When the gas-phase dissociation Hf(CF3)(NMe2)3 → Hf(NMe2)3 + CF3 is calculated with B2GP-PLYP-D3(BJ)//ωB97X-D3(BJ) (remark: not checked against measurements), the dissociation energy at 0 K is 3.78 eV. When the gas-phase dissociation IrCp(vtms)(CO) → Ir(vtms)(CO) + Cp (vtms: vinyltrimethylsilane) is calculated with PBE0-D3(BJ)//ωB97X-D3(BJ) (remark: not checked against measurements), the dissociation energy at 0 K is 4.07 eV.